First-principles data

When O8SiTi3 (Immm, no. 71) is calculated with r2SCAN, the average volume per atom is 9.8 Å³ per atom.
We ran HSE06@PBE on a neutral Ge-on-Si antisite (site 1 of 3) in SiGe (C2/m) (36-atom cell) and found that its computed widest gap in the density of states around E_F is 1.052 eV and its computed energy of the lowest unoccupied state relative to the highest occupied state is 1.052 eV. Experimentally, Si0.5Ge0.5 (alloy, amorphous) has an optical gap of 1.43 eV (film, hydrogenated a-Si,Ge:H, about 50 at.% Ge, magnetron sputtered, Tauc plot).
We ran SCAN on the C_N defect (site 3 of 8) in GeN8Si4Sn (Pm, no. 6) (1 in 16) (remark: doubtful: it includes the strain energy of another functional's geometry) and found that its energy of substitution is 3.39 eV.
We ran PBE+D3(BJ) on an atomically thin sheet of CrGeTe3 (R-3, no. 148) (2 layers) and found that its ionization potential (IP) is 4.88 eV.